Calculated properties

According to PBE0-D3(BJ)//ωB97X-D3(BJ), the gas-phase dissociation BH2(NHtBu) → BH(NHtBu) + H (remark: not checked against measurements) has a 0 K bond dissociation energy of 4.29 eV.
According to ωB97M-V//ωB97X-D3(BJ), the gas-phase dissociation i-C3F7I → CF3CFI + CF3 (parent molecule: heptafluoro-2-iodopropane) (remark: not checked against measurements) has a 0 K bond dissociation energy of 3.81 eV.
At the PBE0-D3(BJ)//ωB97X-D3(BJ) level, Bi(SH) → Bi + SH (gas phase) (remark: not checked against measurements) shows a 0 K bond dissociation energy of 2.35 eV.
At the ωB97M-V//ωB97X-D3(BJ) level, the gas-phase dissociation InH2(SiMe3) → InH(SiMe3) + H (remark: not checked against measurements) shows a 0 K bond dissociation energy of 2.99 eV.
At the r²SCAN-D4//ωB97X-D3(BJ) level, the gas-phase dissociation Nb(NEt2)3 → Nb(NEt2)2 + NEt2 (remark: not checked against measurements) shows a 0 K bond dissociation energy of 3.00 eV.
At the PBE0-D3(BJ)//ωB97X-D3(BJ) level, the gas-phase dissociation Sn(tBu)(NMe2) → Sn(NMe2) + tBu (remark: not checked against measurements) shows a 0 K bond dissociation energy of 1.77 eV.
At the r²SCAN-D4//ωB97X-D3(BJ) level, the gas-phase dissociation NFBr → NF + Br (remark: not checked against measurements) shows a 0 K bond dissociation energy of 1.62 eV.
According to PBE0-D3(BJ)//ωB97X-D3(BJ), the gas-phase dissociation IrO(OH)2 → IrO(OH) + OH (remark: not checked against measurements) has a 0 K bond dissociation energy of 3.08 eV.
According to B2GP-PLYP-D3(BJ)//ωB97X-D3(BJ), the gas-phase dissociation In(OMe)2 → In(OMe) + OCH3 (remark: not checked against measurements) has a 0 K bond dissociation energy of 1.09 eV.
According to r²SCAN-D4//ωB97X-D3(BJ), the gas-phase dissociation Ir(hfac)(C2H4)2 → Ir(C2H4)2 + hfac (hfac: hexafluoroacetylacetonato) (remark: not checked against measurements) has a 0 K bond dissociation energy of 4.14 eV.
According to PBE0-D3(BJ)//ωB97X-D3(BJ), the gas-phase dissociation MoCpH(CO)2 → MoCp(CO)2 + H (remark: not checked against measurements; a ground state's spin is unsure) has a 0 K bond dissociation energy of 2.62 eV.
At the PBE0-D3(BJ)//ωB97X-D3(BJ) level, the removal of one bromine atom from an isolated GeCl2Br2 molecule to leave GeCl2Br (remark: not checked against measurements) shows a 0 K bond dissociation energy of 3.10 eV.